r²SCAN gives Pb4SnSSe4(100) (I4/m) (19.1-Å-thick slab) an ionisation energy of 4.64 eV. r²SCAN+D3(BJ)-ATM gives Sc3GaAlN5(010) (Imm2) (4.4-Å-thick slab) a specific surface energy of 1.26 J/m². WC gives Nb substituting for Cd in cinnabar CdTe (P3121) (1 in 12) (remark: doubtful: the moment doesn't fit the electron count, so bands are partly filled on this k-mesh) a total magnetization of the cell of 1.556 Bohr magnetons and a maximum atom-resolved spin moment of 1.391 Bohr magnetons. WC predicts that Al2GeO5 (Cmcm) has a calculated bandgap of 4.13 eV. r²SCAN+D3(BJ) predicts that Sn5As4P (I4/mmm) has a calculated bandgap of 0.00 eV. GGA-PBEsol gives SrZn(001) (Pnma) (12.4-Å-thick slab) a specific surface energy of 0.58 J/m². EAM (force field) predicts that Ti4Mo(100) (P2_1/m) (8.9-Å-thick slab) (remark: doubtful) has a specific surface energy of 1.69 J/m². r²SCAN+rVV10 predicts that a copper dopant on a cadmium site (site 2 of 6) in ordered CdS0.875Se0.125 (Pmm2) (1 of 16 replaced) has a total magnetization of the cell of 0.996 Bohr magnetons and a maximum atom-resolved spin moment of 0.360 Bohr magnetons. r²SCAN predicts that neutral copper on the gold site in Pt2Au2Cu3 (P-1) (28-atom simulation cell) has a mean outward displacement of first-shell atoms from the defect site of -0.050 Å and a largest host-atom relaxation distance of 0.090 Å. r²SCAN+rVV10 gives Ba2Cu3BiO6 (P4/mmm) a density of states N(E) averaged over approximately EF ± 0.4 eV of 0.424 states/eV per atom. r²SCAN+rVV10 predicts that Ni5Si2 (Cccm) has a calculated bandgap of 0.00 eV. PET-OMAD-S (machine-learned potential) predicts that Ag2Rh2Pt5 (Imm2) has a ΔHf of 0.10 eV per atom. r²SCAN gives Ba3Zn2Ge2 (Immm) an atomic volume of 31.0 Å3/atom. r²SCAN predicts that a neutral platinum-site vacancy (site 1 of 3) in Mg2Pt4AlSi3 (P-4m2) (40-atom simulation cell) has a density of states N(E) averaged over approximately EF ± 0.4 eV of 0.395 states/eV per atom. AM05 gives TaNb14Sb (P4/mmm) a density of states N(E) averaged over approximately EF ± 0.4 eV of 1.185 states/eV per atom. SevenNet-0+D3(BJ) (machine-learned potential) predicts that Ti2TeSe6 (C2/m) has a lowest q = 0 optical phonon frequency ν_opt (minus sign if imaginary) of 22.72 1/cm. GGA-PBEsol predicts that CaFeRuSiP (Imm2) has an atomic volume of 15.2 Å3/atom. MACE-MPA-0 (machine-learned potential) predicts that a neutral nickel-site vacancy (site 4 of 9) in Fe3Co3PdNi9 (Pm) (32-atom cell, μi = μi(pure element)) has a formation enthalpy of 1.24 eV. r²SCAN predicts that MgCu2 (P6_3/mmc) has a lattice constant a of 4.943 Å and a lattice parameter c of 7.967 Å. DFT-LDA predicts that a (10-10) film of Na3Ba3As2Bi (about 7 Å thick (on the ordered crystal's own axes), with Sr for the outermost Ba) has an ionisation energy of 2.87 eV. r²SCAN gives a neutral germanium-site vacancy (next to 6 Zr) in HfZrCGe (P-6m2) (32-atom cell, μi = μi(pure element)) (remark: doubtful) a formation enthalpy of 2.18 eV. HSE predicts that Ba3SrCu2Si4O14 (Cm) has an atomic volume of 14.9 Å3/atom. DD-RSH-CAM+SOC predicts that Ca4MgSe5 (R-3m) has a calculated largest Eg near the Fermi energy of 3.462 eV and a calculated energy of the lowest unoccupied state relative to the highest occupied state of 3.462 eV. r²SCAN predicts that Ba5RhAu2(100) (Pbam) (9.0-Å-thick slab) has a density of states N(E) averaged over approximately EF ± 0.2 eV of 0.793 states/eV per atom. r²SCAN+rVV10 predicts that P substituting for Ge in MgGeAs2 (I-42d) (1 in 8) has an energy of substitution of 1.39 eV. HSE03 predicts that AgCd2AlS4 (I-42m) has a conduction-band effective mass of 0.21 m_0. GGA-PBEsol predicts that a neutral zirconium-site vacancy (site 2 of 3) in Zr6NbMoC8 (C2/m) (48-atom cell, μi = μi(pure element)) has a formation enthalpy of 9.27 eV. r²SCAN+D3(BJ) gives a chlorine dopant on a sulfur site (site 3 of 3) in TaMo3S6Se2 (P-6m2) (1 of 18 replaced) a density of states N(E) averaged over approximately EF ± 0.4 eV of 0.344 states/eV per atom. GGA-PBEsol predicts that Mo3Si5C8 (R3m) has a ΔHf of 0.15 eV per atom. r²SCAN+SOC gives Pb2HgS3(100) (C2/m) (6.0-Å-thick slab) an E_vac − E_CBM of 4.61 eV. GW (G0W0 from PBE) gives LiV3O8 (P2_1/m) a calculated largest Eg near the Fermi energy of 3.152 eV and a calculated energy of the lowest unoccupied state relative to the highest occupied state of 3.152 eV. r²SCAN gives a neutral sulfur-site vacancy (4-fold site) in Hf4CuS8 (I-4m2) (26-atom simulation cell) a density of states N(E) averaged over approximately EF ± 0.4 eV of 0.306 states/eV per atom.